Computed values

At the r²SCAN on r²SCAN+rVV10 geometries level, a surface Ru atom (bonded to 4 H and 9 Ru; 0.1 Å above the adsorbate-free surface's top heavy atom) beside intact adsorbed NH2 on ruthenium (0001) bearing a complete H adlayer in the fcc positions (at a coverage of 0.99/nm²) (remark: at best metastable, as a reacted form is lower; a bond of the surface opens) shows a Bader atomic charge q(Ru) in the electronic ground state of 0.18 e and a Bader charge on core-ionised Ru, counting the hole's positive charge of -0.17 e.
According to r²SCAN on r²SCAN+rVV10 geometries, a surface Ru atom (bonded to 6 Al and 4 Ru, and to C and O of the adsorbate; 0.1 Å above the adsorbate-free surface's top heavy atom; one of 3 alike) beside intact adsorbed dicobalt hexacarbonyl tert-butylacetylene on pristine RuAl (110) facet (at a coverage of 1.00/nm²) (remark: at best metastable, as a reacted form is lower) has a Bader atomic charge q(Ru) in the electronic ground state of -1.39 e and a Bader charge on core-ionised Ru, counting the hole's positive charge of -1.29 e.